Computed values

- SiMe3(NMe2) adsorbed on a free monolayer of h-BN, non-dissociative adsorption, θ = 0.74 nm⁻²: r2SCAN+rVV10 Bader charge on the adsorbate (net, positive for electron loss) 0.00 e, adsorption-induced vacuum level shift -0.09 eV
- ionizing electron collision that splits a free CaBr molecule to give Br + Ca⁺ + 2e: r2SCAN-D4//ωB97X-D3(BJ) (remark: not checked against measurements) thermodynamic threshold energy at 0 K 9.81 eV
- CO adsorbed on TiN(111), with a full layer of O in the places of the next N, and H on one O in three, coverage 1.08 per nm², intact: r2SCAN+rVV10 (remark: an idealized termination) shortest non-bonded adsorbate C to surface Ti distance 3.52 Å, maximum adsorption-induced C–O bond length change 0.001 Å
- an extra Cu atom in amorphous SiO2 of ordinary density, built by bond switching, charge +1, mean over cells: HSE06 on r2SCAN geometries (remark: not checked against measurements; the glass is a bond-switching model) migration energy barrier to a distance of 10 Å, referenced to the lowest site 0.74 eV
- the reaction AlClI3* → AlI3* + Cl* on Al-terminated θ-CuAl2(001): harmonic transition-state theory on optB88-vdW//rev-vdW-DF2 (remark: the same calculation in rev-vdW-DF2 missed its lab check on barriers; an adsorbate has partly split; no saddle was found on the path) log10(k1/s⁻¹), forward step, T = 200 °C 13.0, log10(k1/s⁻¹), forward step, T = 300 °C 13.1, log10(k1/s⁻¹), forward step, T = 400 °C 13.1
- Hf0.5Zr0.5O2:Ga (Pca2₁, 12.5% cation-site substitution, 3.12% of O sites vacant for charge balance), film orientation (111), biaxial strain 0%, alloy model: one Hf14Zr14Ga4O62 SQS, domain state: single, tensor axes: 1 = long axis, 3 = P direction from the fluorite reference: r2SCAN+rVV10 (remark: not checked against measurements) out-of-plane d33,f of a substrate-clamped film -2.97 pm/V
- ZnCl2 adsorbed on bare wurtzite-phase ZnO(10-10), non-dissociative adsorption, θ = 0.75 nm⁻²: HSE06-D3//r2SCAN+rVV10 (remark: not checked against measurements) adsorption energy E_ads (negative = exothermic) -2.95 eV
- isolated Mo adatom on Mo(110) with 0.25 ML of Pd substituted into the surface layer: transition-state theory on PBEsol with r2SCAN+rVV10's prefactor (remark: not checked against measurements; the added element's arrangement is assumed) k_hop per path along the easiest direction (T = 25 °C) 1.9e-08 s⁻¹, k_hop per path along the easiest direction (T = 100 °C) 0.00023 s⁻¹, k_hop per path along the easiest direction (T = 250 °C) 9.9 s⁻¹, k_hop per path along the easiest direction (T = 400 °C) 3700 s⁻¹
- zinc-blende GaAs, vacancy on As's site, +3 charge state, excluding phonon scattering by free carriers: HSE06 (partly with r2SCAN force constants) + T-matrix and Boltzmann transport (remark: the same calculation in r2SCAN missed its lab check on dopants that give free carriers; the defect's scattering is probably a little low; a lower structure may have been missed; this charge state may not be the stable one) lattice thermal conductivity at 300 K for a defect concentration of 1 × 10¹⁷ cm⁻³ 46.0 W/mK, kL (300 K, defect conc. 1e18 cm⁻³) 44.7 W/mK, κ_lat(300 K) at a defect concentration of 1×10¹⁹ cm⁻³ 35.8 W/mK, lattice thermal conductivity κL (300 K, 1e20 defects/cm³) 16.8 W/mK, phonon thermal conductivity at 300 K and a defect density of 1 × 10²¹ cm⁻³ 5.48 W/mK
- the gas-phase dissociative electron attachment e⁻ + Ru(NH2)3 → Ru(NH2)2 + NH2⁻: r2SCAN-D4//ωB97X-D3(BJ) (remark: not checked against measurements; a ground state's spin is unsure) thermodynamic threshold energy at 0 K 2.76 eV
- the gas-phase dissociation GeMe(NH2)3 → Ge(NH2)3 + CH3: ωB97M-V//ωB97X-D3(BJ) (remark: not checked against measurements) bond dissociation energy D_0 3.33 eV
- an adatom of Ni on free-standing monolayer 1T-HfS2: hybrid DFT (HSE06) (remark: such sites, shapes and spins missed their lab check) overall spin moment when the charge is -1 1 μB, d_min(Ni–S) in charge state -1 2.17 Å, elevation of the nickel atom above the sheet's outer plane of atoms with charge -1 0.32 Å, QB(Ni) at q = -1 0.12 e